Relaxed structures from a DFT study of an uncharged 180° domain wall in an SnS-type monolayer of Sn2STe (Sn and S above, Sn and Te below)

They can include metastable forms, forms that only their symmetry keeps from distorting, and reference structures, such as a clean host or a free molecule. Many lattices were held, and may come from another functional.

A free-standing sheet (6 S, 12 Sn and 6 Te atoms), relaxed in r2SCAN+rVV10:
24
Lattice="4.6997 0 0 0 25.2717 0 0 0 17" pbc="T T F"
Te 0.212 0 6.913
Te 0.212 12.636 6.913
Sn 2.625 2.118 7.097
Te 0.256 4.214 7.129
Sn 2.721 6.318 7.144
Te 0.256 8.422 7.129
Sn 2.625 10.518 7.097
Sn 2.498 14.754 7.097
Te 0.168 16.85 7.129
Sn 2.402 18.954 7.144
Te 0.168 21.058 7.129
Sn 2.498 23.153 7.097
S 2.486 2.008 9.634
S 2.486 10.628 9.634
S 2.637 14.644 9.634
S 2.637 23.263 9.634
S 2.579 6.318 9.697
S 2.544 18.954 9.697
Sn 0.212 0 9.774
Sn 0.212 12.636 9.774
Sn 0.922 4.19 9.96
Sn 0.922 8.446 9.96
Sn 4.201 16.826 9.96
Sn 4.201 21.082 9.96

A free-standing sheet (6 S, 12 Sn and 6 Te atoms), relaxed in r2SCAN+rVV10:
24
Lattice="4.6997 0 0 0 25.2717 0 0 0 17" pbc="T T F"
Te 0.007 0 7.078
Sn 2.592 2.106 7.086
Te 0.007 4.212 7.078
Sn 2.592 6.318 7.086
Te 0.007 8.424 7.078
Sn 2.592 10.53 7.086
Te 0.007 12.636 7.078
Sn 2.592 14.742 7.086
Te 0.007 16.848 7.078
Sn 2.592 18.954 7.086
Te 0.007 21.06 7.078
Sn 2.592 23.166 7.086
S 2.311 2.106 9.636
S 2.311 6.318 9.636
S 2.311 10.53 9.636
S 2.311 14.742 9.636
S 2.311 18.954 9.636
S 2.311 23.166 9.636
Sn 0.637 0 9.922
Sn 0.637 4.212 9.922
Sn 0.637 8.424 9.922
Sn 0.637 12.636 9.922
Sn 0.637 16.848 9.922
Sn 0.637 21.06 9.922

A free-standing sheet (6 S, 12 Sn and 6 Te atoms), relaxed in r2SCAN+rVV10:
24
Lattice="4.6997 0 0 0 25.2717 0 0 0 17" pbc="T T F"
Sn 2.562 2.106 7.112
Te 0.245 4.215 7.065
Sn 2.707 6.32 7.095
Te 0.26 8.424 7.065
Sn 2.707 10.527 7.095
Te 0.245 12.633 7.065
Sn 2.562 14.742 7.112
Te 0.178 16.851 7.065
Sn 2.416 18.956 7.095
Te 0.163 21.06 7.065
Sn 2.416 23.163 7.095
Te 0.178 25.269 7.065
S 2.562 2.106 9.65
S 2.533 6.327 9.649
S 2.533 10.521 9.649
S 2.562 14.742 9.65
S 2.59 18.963 9.649
S 2.59 23.156 9.649
Sn 0.837 4.218 9.905
Sn 0.844 8.424 9.914
Sn 0.837 12.63 9.905
Sn 4.286 16.853 9.905
Sn 4.279 21.06 9.914
Sn 4.286 25.266 9.905

A free-standing sheet (10 S, 20 Sn and 10 Te atoms), relaxed in r2SCAN+rVV10:
40
Lattice="4.6997 0 0 0 42.1194 0 0 0 17" pbc="T T F"
Te 0.212 0 6.902
Te 0.212 21.06 6.902
Sn 2.659 2.118 7.086
Te 0.263 4.205 7.116
Sn 2.824 6.322 7.114
Te 0.292 8.42 7.099
Sn 2.859 10.53 7.108
Te 0.292 12.639 7.099
Sn 2.824 14.738 7.114
Te 0.263 16.855 7.116
Sn 2.659 18.942 7.086
Sn 2.464 23.178 7.086
Te 0.16 25.264 7.116
Sn 2.299 27.381 7.114
Te 0.131 29.48 7.099
Sn 2.264 31.59 7.108
Te 0.131 33.699 7.099
Sn 2.299 35.798 7.114
Te 0.16 37.915 7.116
Sn 2.464 40.002 7.086
S 2.496 2.01 9.624
S 2.496 19.049 9.624
S 2.627 23.07 9.624
S 2.627 40.109 9.624
S 2.601 6.329 9.666
S 2.601 10.53 9.659
S 2.601 14.731 9.666
S 2.522 27.389 9.666
S 2.522 31.59 9.659
S 2.522 35.79 9.666
Sn 0.212 0 9.763
Sn 0.212 21.06 9.763
Sn 0.949 4.2 9.942
Sn 0.917 8.428 9.944
Sn 0.917 12.631 9.944
Sn 0.949 16.86 9.942
Sn 4.174 25.259 9.942
Sn 4.206 29.488 9.944
Sn 4.206 33.691 9.944
Sn 4.174 37.92 9.942

A free-standing sheet (10 S, 20 Sn and 10 Te atoms), relaxed in r2SCAN+rVV10:
40
Lattice="4.6997 0 0 0 42.1194 0 0 0 17" pbc="T T F"
Te 0.007 0 7.078
Sn 2.592 2.106 7.086
Te 0.007 4.212 7.078
Sn 2.592 6.318 7.086
Te 0.007 8.424 7.078
Sn 2.592 10.53 7.086
Te 0.007 12.636 7.078
Sn 2.592 14.742 7.086
Te 0.007 16.848 7.078
Sn 2.592 18.954 7.086
Te 0.007 21.06 7.078
Sn 2.592 23.166 7.086
Te 0.007 25.272 7.078
Sn 2.592 27.378 7.086
Te 0.007 29.484 7.078
Sn 2.592 31.59 7.086
Te 0.007 33.696 7.078
Sn 2.592 35.802 7.086
Te 0.007 37.907 7.078
Sn 2.592 40.013 7.086
S 2.311 2.106 9.636
S 2.311 6.318 9.636
S 2.311 10.53 9.636
S 2.311 14.742 9.636
S 2.311 18.954 9.636
S 2.311 23.166 9.636
S 2.311 27.378 9.636
S 2.311 31.59 9.636
S 2.311 35.802 9.636
S 2.311 40.013 9.636
Sn 0.637 0 9.922
Sn 0.637 4.212 9.922
Sn 0.637 8.424 9.922
Sn 0.637 12.636 9.922
Sn 0.637 16.848 9.922
Sn 0.637 21.06 9.922
Sn 0.637 25.272 9.922
Sn 0.637 29.484 9.922
Sn 0.637 33.696 9.922
Sn 0.637 37.907 9.922

A free-standing sheet (10 S, 20 Sn and 10 Te atoms), relaxed in r2SCAN+rVV10:
40
Lattice="4.6997 0 0 0 42.1194 0 0 0 17" pbc="T T F"
Te 0.175 0.002 7.083
Sn 2.562 2.106 7.144
Te 0.249 4.21 7.083
Sn 2.766 6.322 7.099
Te 0.275 8.418 7.067
Sn 2.842 10.531 7.067
Te 0.283 12.636 7.054
Sn 2.842 14.741 7.067
Te 0.275 16.854 7.067
Sn 2.766 18.95 7.099
Te 0.249 21.062 7.083
Sn 2.562 23.166 7.144
Te 0.175 25.27 7.083
Sn 2.357 27.381 7.099
Te 0.148 29.478 7.067
Sn 2.281 31.591 7.067
Te 0.141 33.696 7.054
Sn 2.281 35.8 7.067
Te 0.148 37.913 7.067
Sn 2.357 40.01 7.099
S 2.592 10.542 9.619
S 2.592 14.73 9.619
S 2.531 31.602 9.619
S 2.531 35.79 9.619
S 2.562 2.106 9.681
S 2.552 6.346 9.651
S 2.552 18.926 9.651
S 2.562 23.166 9.681
S 2.571 27.405 9.651
S 2.571 39.986 9.651
Sn 0.856 4.236 9.92
Sn 0.889 8.459 9.911
Sn 0.909 12.636 9.9
Sn 0.889 16.813 9.911
Sn 0.856 21.036 9.92
Sn 4.267 25.295 9.92
Sn 4.234 29.518 9.911
Sn 4.215 33.696 9.9
Sn 4.234 37.873 9.911
Sn 4.267 42.096 9.92

A free-standing sheet (6 S, 12 Sn and 6 Te atoms), relaxed in PBEsol:
24
Lattice="4.4964 0 0 0 25.4798 0 0 0 17" pbc="T T F"
Te 0.203 0 6.977
Te 0.203 12.74 6.977
Te 0.241 4.249 7.088
Te 0.241 8.491 7.088
Te 0.164 16.989 7.088
Te 0.164 21.231 7.088
Sn 2.486 2.122 7.26
Sn 2.533 6.37 7.28
Sn 2.486 10.618 7.26
Sn 2.415 14.861 7.26
Sn 2.368 19.11 7.28
Sn 2.415 23.358 7.26
S 2.392 2.052 9.805
S 2.428 6.37 9.837
S 2.392 10.688 9.805
S 2.509 14.792 9.805
S 2.474 19.11 9.837
S 2.509 23.428 9.805
Sn 0.203 0 9.858
Sn 0.203 12.74 9.858
Sn 0.722 4.228 9.952
Sn 0.722 8.512 9.952
Sn 4.179 16.968 9.952
Sn 4.179 21.251 9.952

A free-standing sheet (6 S, 12 Sn and 6 Te atoms), relaxed in PBEsol:
24
Lattice="4.4964 0 0 0 25.4798 0 0 0 17" pbc="T T F"
Te 0.076 0 7.064
Te 0.076 4.247 7.064
Te 0.076 8.493 7.064
Te 0.076 12.74 7.064
Te 0.076 16.987 7.064
Te 0.076 21.233 7.064
Sn 2.43 2.123 7.249
Sn 2.43 6.37 7.249
Sn 2.43 10.617 7.249
Sn 2.43 14.863 7.249
Sn 2.43 19.11 7.249
Sn 2.43 23.357 7.249
S 2.262 2.123 9.804
S 2.262 6.37 9.804
S 2.262 10.617 9.804
S 2.262 14.863 9.804
S 2.262 19.11 9.804
S 2.262 23.357 9.804
Sn 0.539 0 9.936
Sn 0.539 4.247 9.936
Sn 0.539 8.493 9.936
Sn 0.539 12.74 9.936
Sn 0.539 16.987 9.936
Sn 0.539 21.233 9.936

A free-standing sheet (6 S, 12 Sn and 6 Te atoms), relaxed in PBEsol:
24
Lattice="4.4964 0 0 0 25.4798 0 0 0 17" pbc="T T F"
Te 0.227 4.251 7.045
Te 0.227 12.736 7.045
Te 0.178 16.99 7.045
Te 0.178 25.476 7.045
Te 0.242 8.493 7.068
Te 0.164 21.233 7.068
Sn 2.451 2.123 7.268
Sn 2.518 6.371 7.26
Sn 2.518 10.615 7.26
Sn 2.451 14.863 7.268
Sn 2.384 19.111 7.26
Sn 2.384 23.355 7.26
S 2.451 2.123 9.813
S 2.395 6.361 9.816
S 2.395 10.626 9.816
S 2.451 14.863 9.813
S 2.507 19.101 9.816
S 2.507 23.366 9.816
Sn 4.276 0.01 9.913
Sn 0.626 4.237 9.913
Sn 0.682 8.493 9.942
Sn 0.626 12.749 9.913
Sn 4.276 16.977 9.913
Sn 4.219 21.233 9.942

A free-standing sheet (10 S, 20 Sn and 10 Te atoms), relaxed in PBEsol:
40
Lattice="4.4964 0 0 0 42.4664 0 0 0 17" pbc="T T F"
Te 0.203 0 6.944
Te 0.203 21.233 6.944
Te 0.248 4.249 7.07
Te 0.267 8.494 7.095
Te 0.267 12.74 7.095
Te 0.248 16.984 7.07
Te 0.157 25.483 7.07
Te 0.139 29.727 7.095
Te 0.139 33.973 7.095
Te 0.157 38.217 7.07
Sn 2.497 2.121 7.231
Sn 2.497 19.112 7.231
Sn 2.404 23.355 7.231
Sn 2.404 40.345 7.231
Sn 2.576 6.37 7.276
Sn 2.596 10.617 7.288
Sn 2.576 14.863 7.276
Sn 2.326 27.603 7.276
Sn 2.305 31.85 7.288
Sn 2.326 36.097 7.276
Sn 0.203 0 9.826
S 2.399 2.045 9.777
S 2.445 6.356 9.832
S 2.45 10.617 9.844
S 2.445 14.877 9.832
S 2.399 19.188 9.777
Sn 0.203 21.233 9.826
S 2.502 23.279 9.777
S 2.457 27.59 9.832
S 2.451 31.85 9.844
S 2.457 36.11 9.832
S 2.502 40.421 9.777
Sn 0.733 4.221 9.934
Sn 0.733 17.012 9.934
Sn 4.169 25.455 9.934
Sn 4.169 38.245 9.934
Sn 0.725 8.488 9.966
Sn 0.725 12.745 9.966
Sn 4.177 29.722 9.966
Sn 4.177 33.978 9.966

A free-standing sheet (10 S, 20 Sn and 10 Te atoms), relaxed in PBEsol:
40
Lattice="4.4964 0 0 0 42.4664 0 0 0 17" pbc="T T F"
Te 0.076 0 7.064
Te 0.076 4.247 7.064
Te 0.076 8.493 7.064
Te 0.076 12.74 7.064
Te 0.076 16.987 7.064
Te 0.076 21.233 7.064
Te 0.076 25.48 7.064
Te 0.076 29.726 7.064
Te 0.076 33.973 7.064
Te 0.076 38.22 7.064
Sn 2.43 2.123 7.249
Sn 2.43 6.37 7.249
Sn 2.43 10.617 7.249
Sn 2.43 14.863 7.249
Sn 2.43 19.11 7.249
Sn 2.43 23.357 7.249
Sn 2.43 27.603 7.249
Sn 2.43 31.85 7.249
Sn 2.43 36.096 7.249
Sn 2.43 40.343 7.249
S 2.262 2.123 9.804
S 2.262 6.37 9.804
S 2.262 10.617 9.804
S 2.262 14.863 9.804
S 2.262 19.11 9.804
S 2.262 23.357 9.804
S 2.262 27.603 9.804
S 2.262 31.85 9.804
S 2.262 36.096 9.804
S 2.262 40.343 9.804
Sn 0.539 0 9.936
Sn 0.539 4.247 9.936
Sn 0.539 8.493 9.936
Sn 0.539 12.74 9.936
Sn 0.539 16.987 9.936
Sn 0.539 21.233 9.936
Sn 0.539 25.48 9.936
Sn 0.539 29.726 9.936
Sn 0.539 33.973 9.936
Sn 0.539 38.22 9.936

A free-standing sheet (10 S, 20 Sn and 10 Te atoms), relaxed in PBEsol:
40
Lattice="4.4964 0 0 0 42.4664 0 0 0 17" pbc="T T F"
Te 0.174 -0.004 7.03
Te 0.231 4.251 7.03
Te 0.231 21.229 7.03
Te 0.174 25.484 7.03
Te 0.255 8.494 7.069
Te 0.26 12.74 7.078
Te 0.255 16.985 7.069
Te 0.15 29.728 7.069
Te 0.145 33.973 7.078
Te 0.15 38.219 7.069
Sn 2.451 2.123 7.256
Sn 2.544 6.372 7.253
Sn 2.585 10.617 7.265
Sn 2.585 14.863 7.265
Sn 2.544 19.108 7.253
Sn 2.451 23.357 7.256
Sn 2.358 27.605 7.253
Sn 2.317 31.85 7.265
Sn 2.317 36.096 7.265
Sn 2.358 40.341 7.253
S 2.451 2.123 9.802
S 2.409 6.355 9.808
S 2.443 10.614 9.822
S 2.443 14.866 9.822
S 2.409 19.124 9.808
S 2.451 23.357 9.802
S 2.493 27.589 9.808
S 2.459 31.847 9.822
S 2.459 36.099 9.822
S 2.493 40.358 9.808
Sn 4.27 0.008 9.9
Sn 0.631 4.239 9.9
Sn 0.707 8.496 9.942
Sn 0.707 16.984 9.942
Sn 0.631 21.241 9.9
Sn 4.27 25.472 9.9
Sn 4.195 29.729 9.942
Sn 4.195 38.217 9.942
Sn 0.718 12.74 9.95
Sn 4.184 33.973 9.95

A free-standing sheet (6 S, 12 Sn and 6 Te atoms), relaxed in LDA:
24
Lattice="4.4412 0 0 0 25.2703 0 0 0 17" pbc="T T F"
Te 0.2 0 6.992
Te 0.2 12.635 6.992
Te 0.235 4.214 7.09
Te 0.235 8.422 7.09
Te 0.165 16.849 7.09
Te 0.165 21.057 7.09
Sn 2.455 2.104 7.263
Sn 2.499 6.318 7.28
Sn 2.455 10.531 7.263
Sn 2.386 14.739 7.263
Sn 2.342 18.953 7.28
Sn 2.386 23.166 7.263
S 2.369 2.041 9.796
S 2.4 6.318 9.823
S 2.369 10.594 9.796
S 2.472 14.676 9.796
S 2.441 18.953 9.823
S 2.472 23.229 9.796
Sn 0.2 0 9.859
Sn 0.688 4.196 9.942
Sn 0.688 8.439 9.942
Sn 0.2 12.635 9.859
Sn 4.153 16.831 9.942
Sn 4.153 21.074 9.942

A free-standing sheet (6 S, 12 Sn and 6 Te atoms), relaxed in LDA:
24
Lattice="4.4412 0 0 0 25.2703 0 0 0 17" pbc="T T F"
Te 0.077 0 7.071
Te 0.077 4.212 7.071
Te 0.077 8.423 7.071
Te 0.077 12.635 7.071
Te 0.077 16.847 7.071
Te 0.077 21.059 7.071
Sn 2.402 2.106 7.252
Sn 2.402 6.318 7.252
Sn 2.402 10.529 7.252
Sn 2.402 14.741 7.252
Sn 2.402 18.953 7.252
Sn 2.402 23.164 7.252
S 2.242 2.106 9.793
S 2.242 6.318 9.793
S 2.242 10.529 9.793
S 2.242 14.741 9.793
S 2.242 18.953 9.793
S 2.242 23.164 9.793
Sn 0.52 0 9.929
Sn 0.52 4.212 9.929
Sn 0.52 8.423 9.929
Sn 0.52 12.635 9.929
Sn 0.52 16.847 9.929
Sn 0.52 21.059 9.929

A free-standing sheet (6 S, 12 Sn and 6 Te atoms), relaxed in LDA:
24
Lattice="4.4412 0 0 0 25.2703 0 0 0 17" pbc="T T F"
Te 0.222 4.215 7.05
Te 0.222 12.632 7.05
Te 0.178 16.85 7.05
Te 0.178 25.267 7.05
Te 0.237 8.423 7.076
Te 0.163 21.059 7.076
Sn 2.421 2.106 7.27
Sn 2.486 6.318 7.263
Sn 2.486 10.528 7.263
Sn 2.421 14.741 7.27
Sn 2.355 18.954 7.263
Sn 2.355 23.164 7.263
S 2.421 2.106 9.803
S 2.372 6.306 9.805
S 2.372 10.541 9.805
S 2.421 14.741 9.803
S 2.469 18.941 9.805
S 2.469 23.176 9.805
Sn 4.251 0.008 9.906
Sn 0.59 4.204 9.906
Sn 0.661 8.423 9.936
Sn 0.59 12.643 9.906
Sn 4.251 16.839 9.906
Sn 4.181 21.059 9.936

A free-standing sheet (10 S, 20 Sn and 10 Te atoms), relaxed in LDA:
40
Lattice="4.4412 0 0 0 42.1171 0 0 0 17" pbc="T T F"
Te 0.2 0 6.961
Te 0.2 21.059 6.961
Te 0.243 4.214 7.072
Te 0.262 8.424 7.1
Te 0.262 12.635 7.1
Te 0.243 16.845 7.072
Te 0.157 25.272 7.072
Te 0.138 29.482 7.1
Te 0.138 33.693 7.1
Te 0.157 37.903 7.072
Sn 2.467 2.104 7.237
Sn 2.467 18.955 7.237
Sn 2.374 23.162 7.237
Sn 2.374 40.013 7.237
Sn 2.543 6.317 7.276
Sn 2.563 10.529 7.289
Sn 2.543 14.742 7.276
Sn 2.299 27.376 7.276
Sn 2.279 31.588 7.289
Sn 2.299 35.8 7.276
Sn 0.2 0 9.83
S 2.376 2.035 9.77
S 2.42 6.302 9.819
S 2.427 10.529 9.832
S 2.42 14.757 9.819
S 2.376 19.024 9.77
Sn 0.2 21.059 9.83
S 2.465 23.093 9.77
S 2.422 27.361 9.819
S 2.415 31.588 9.832
S 2.422 35.815 9.819
S 2.465 40.083 9.77
Sn 0.699 4.189 9.925
Sn 0.699 16.87 9.925
Sn 4.142 25.248 9.925
Sn 4.142 37.928 9.925
Sn 0.701 8.418 9.959
Sn 0.701 12.64 9.959
Sn 4.14 29.477 9.959
Sn 4.14 33.699 9.959

A free-standing sheet (10 S, 20 Sn and 10 Te atoms), relaxed in LDA:
40
Lattice="4.4412 0 0 0 42.1171 0 0 0 17" pbc="T T F"
Te 0.078 0 7.07
Te 0.078 4.212 7.07
Te 0.078 8.423 7.07
Te 0.078 12.635 7.07
Te 0.078 16.847 7.07
Te 0.078 21.059 7.07
Te 0.078 25.27 7.07
Te 0.078 29.482 7.07
Te 0.078 33.694 7.07
Te 0.078 37.905 7.07
Sn 2.403 2.106 7.252
Sn 2.403 6.318 7.252
Sn 2.403 10.529 7.252
Sn 2.403 14.741 7.252
Sn 2.403 18.953 7.252
Sn 2.403 23.164 7.252
Sn 2.403 27.376 7.252
Sn 2.403 31.588 7.252
Sn 2.403 35.8 7.252
Sn 2.403 40.011 7.252
S 2.241 2.106 9.794
S 2.241 6.318 9.794
S 2.241 10.529 9.794
S 2.241 14.741 9.794
S 2.241 18.953 9.794
S 2.241 23.164 9.794
S 2.241 27.376 9.794
S 2.241 31.588 9.794
S 2.241 35.8 9.794
S 2.241 40.011 9.794
Sn 0.519 0 9.929
Sn 0.519 4.212 9.929
Sn 0.519 8.423 9.929
Sn 0.519 12.635 9.929
Sn 0.519 16.847 9.929
Sn 0.519 21.059 9.929
Sn 0.519 25.27 9.929
Sn 0.519 29.482 9.929
Sn 0.519 33.694 9.929
Sn 0.519 37.905 9.929

A free-standing sheet (10 S, 20 Sn and 10 Te atoms), relaxed in LDA:
40
Lattice="4.4412 0 0 0 42.1171 0 0 0 17" pbc="T T F"
Te 0.174 -0.003 7.035
Te 0.226 4.215 7.035
Te 0.226 21.055 7.035
Te 0.174 25.274 7.035
Te 0.252 8.424 7.077
Te 0.258 12.635 7.086
Te 0.252 16.846 7.077
Te 0.149 29.483 7.077
Te 0.142 33.694 7.086
Te 0.149 37.905 7.077
Sn 2.421 2.106 7.258
Sn 2.512 6.318 7.255
Sn 2.553 10.53 7.268
Sn 2.553 14.741 7.268
Sn 2.512 18.952 7.255
Sn 2.421 23.164 7.258
Sn 2.33 27.377 7.255
Sn 2.289 31.588 7.268
Sn 2.289 35.799 7.268
Sn 2.33 40.01 7.255
S 2.421 2.106 9.791
S 2.386 6.299 9.796
S 2.42 10.525 9.813
S 2.42 14.745 9.813
S 2.386 18.971 9.796
S 2.421 23.164 9.791
S 2.455 27.358 9.796
S 2.421 31.584 9.813
S 2.421 35.804 9.813
S 2.455 40.03 9.796
Sn 4.246 0.007 9.893
Sn 0.595 4.205 9.893
Sn 0.685 8.424 9.936
Sn 0.696 12.635 9.945
Sn 0.685 16.846 9.936
Sn 0.595 21.065 9.893
Sn 4.246 25.264 9.893
Sn 4.156 29.483 9.936
Sn 4.145 33.694 9.945
Sn 4.156 37.905 9.936
